La₂NiAgZn (space group P2₁/m), (001) facet, thickness t = 6.9 Å
functional: DFT-PBEsol
surface energy: 0.84 J/m²

inverse perovskite Ba₃GeO (space group Pnma), (001) facet, thickness t = 14.9 Å
functional: DFT-r2SCAN
surface energy: 0.48 J/m²

IrNi₅ (space group Amm2), (010) facet, thickness t = 5.1 Å
functional: DFT-PBEsol
surface energy: 2.78 J/m²

TaB₂ (space group I4₁/amd), (110) facet, thickness t = 11.2 Å
functional: HISS
remark: doubtful: it includes the strain energy of another functional's geometry
surface energy: 1.89 J/m²

Fr₂TaCl₆ (space group Fm-3m), (111) facet, thickness t = 6.0 Å
functional: DFT-r2SCAN
surface energy: 0.09 J/m²

Rh₂CoAl (space group Fm-3m), (110) facet, thickness t = 8.3 Å
functional: DFT-r2SCAN
surface energy: 1.97 J/m²

PtCu2 (space group P-3m1), (10-10) surface, 6.9 Å film
functional: TM
remark: doubtful: it includes the strain energy of another functional's geometry
surface energy: 2.29 J/m²

Hf₂Pt₃ (space group I4/mmm), (001) facet, thickness t = 14.6 Å
functional: N12
remark: doubtful: it includes the strain energy of another functional's geometry
surface energy: 2.18 J/m²

BaSr₂Zn (space group P4/mmm), (110) facet, thickness t = 5.6 Å
functional: SOGGA
remark: doubtful: it includes the strain energy of another functional's geometry
surface energy: 0.44 J/m²

RhAsP (space group P2₁), (100) facet, thickness t = 16.2 Å
functional: PET-OMat-S+D3(BJ) (machine-learned potential)
surface energy: 1.44 J/m²

TiV₂ (space group I4/mmm), (110) facet, thickness t = 10.7 Å
functional: HSEsol
remark: doubtful: it includes the strain energy of another functional's geometry
surface energy: 2.53 J/m²

LaZnSi (space group I4₁md), (110) facet, thickness t = 4.5 Å
functional: AM05
remark: doubtful: it includes the strain energy of another functional's geometry
surface energy: 1.31 J/m²

ordered Sr₀.₈Ca₀.₂O (space group I4/m), (001) facet, thickness t = 10.1 Å
functional: WC
remark: doubtful: it includes the strain energy of another functional's geometry
surface energy: 0.69 J/m²

Hf₅Co₄Pd (space group P4/mmm), (110) facet, thickness t = 8.8 Å
functional: DFT-HSE06
remark: doubtful: it includes the strain energy of another functional's geometry
surface energy: 2.11 J/m²

Ir₂Co (space group I4/mmm), (101) facet, thickness t = 10.3 Å
functional: SevenNet-l3i5 (machine-learned potential)
surface energy: 3.14 J/m²

PdAu₂Sn₄ (space group C2/m), (010) facet, thickness t = 6.3 Å
functional: r2SCAN+SOC
remark: doubtful: it includes the strain energy of another functional's geometry
surface energy: 0.83 J/m²

RuCuAl3 (space group I4mm), (110) surface, 4.4 Å film
functional: DFT-r2SCAN
surface energy: 1.46 J/m²

KAcSeTe (space group R3m), (11-20) facet, thickness t = 7.0 Å
functional: DFT-r2SCAN
surface energy: 0.63 J/m²

TaNiP (space group Pnma), (010) facet, thickness t = 5.3 Å
functional: r2SCAN+rVV10
surface energy: 2.65 J/m²

Ti₃GaN (space group P4/mbm), (100) facet, thickness t = 11.3 Å
functional: r2SCAN+SOC
remark: doubtful: it includes the strain energy of another functional's geometry
surface energy: 2.22 J/m²

Ti₄Fe₅Al (space group P4/mmm), (110) facet, thickness t = 6.2 Å
functional: EAM (force field)
surface energy: 1.68 J/m²

USbS (space group P4/nmm), (100) facet, thickness t = 4.0 Å
functional: DFT (LDA)
remark: doubtful: it includes the strain energy of another functional's geometry
surface energy: 0.98 J/m²

MgYPdAg (space group F-43m), (110) facet, thickness t = 16.8 Å
functional: DFT-PBEsol
surface energy: 1.06 J/m²

tetragonal CsAuBr₃ perovskite (space group I4/mmm), (100) facet, thickness t = 11.5 Å
functional: WC
remark: doubtful: it includes the strain energy of another functional's geometry
surface energy: 0.16 J/m²

V₄SnC₂Se (space group P-6m2), (11-20) facet, thickness t = 7.7 Å
functional: DFT-PBEsol
surface energy: 2.14 J/m²

Mg₂Pd₅Al (space group Pbam), (100) facet, thickness t = 13.5 Å
functional: DFT-PBEsol
surface energy: 1.74 J/m²

Mn5Fe2Ni3 (space group P4/mmm), (110) surface, 6.0 Å film
functional: DFT-PBEsol
remark: doubtful
surface energy: 2.31 J/m²

Tl2HgSe2 (space group Pbam), (010) surface, 11.4 Å film
functional: DFT-PBEsol
surface energy: 0.28 J/m²

Mg₃Ni₂In₂ (space group R-3m), (11-20) facet, thickness t = 11.2 Å
functional: DFT-PBEsol
surface energy: 1.08 J/m²

NaNiO₂ (space group Pmmn), (010) facet, thickness t = 6.8 Å
functional: r2SCAN+rVV10
surface energy: 0.46 J/m²

tetragonal MoGe₂, (100) facet, thickness t = 6.6 Å
functional: SevenNet-l3i5 (machine-learned potential)
surface energy: 1.33 J/m²

Mo₃N₂ (space group R-3m), (10-11) facet, thickness t = 4.9 Å
functional: mBEEF
remark: doubtful: it includes the strain energy of another functional's geometry
surface energy: 2.26 J/m²